Simulation summary

Compound & Space group & Case & Theory & Electron affinity [eV] \\
\hline
monoclinic Mo$_2$STe$_3$ & C2/m, #12 & two-dimensional (2D) nanosheet, 4-layer stack & LDA & 4.2 \\
CsHSe & - & thin film exposing the (100) face, ~10 Å thick, indexed on the ordered crystal's axes, outermost Cs replaced by Na & r²SCAN & 2.1 \\
orthorhombic Sc$_2$InAl$_2$N$_5$(0 1 0) slab & Imm2, #44 & 6.6 Å slab & r²SCAN & 2.3 \\
Mg2Cd3Te5 & R3m & (11-20) surface, 6.9 Å film & HSE06 & 3.4 \\